First-principles data

| Crystal | Symmetry | System | Functional | Result |
|---|---|---|---|---|
| hexagonal PtCoSi | P6_3/mmc | - | SevenNet-l3i5 (machine-learned potential) | lowest optical phonon at the zone centre (negative if imaginary) -122.8 cm⁻¹ |
| ZrWTe8 | P422 | - | MACE-MPA-0 (machine-learned potential) | lowest optical phonon at the zone centre (negative if imaginary) 63.72 cm⁻¹ |
| orthorhombic Mg4H7F | Amm2 | uniaxially strained by -1.5% along [010] | DFT (PBEsol) | lowest optical phonon at the zone centre (negative if imaginary) 121.3 cm⁻¹; mean electronic relative permittivity 3.663; long-wavelength refractive index (mean over directions) 1.914 |
| trigonal CaMg2As2 | P-3m1 | (0001) in-plane biaxial strain of +1.6%, no out-of-plane cell relaxation | DFT (PBEsol) | lowest optical phonon at the zone centre (negative if imaginary) 106.7 cm⁻¹; mean electronic relative permittivity 9.246 |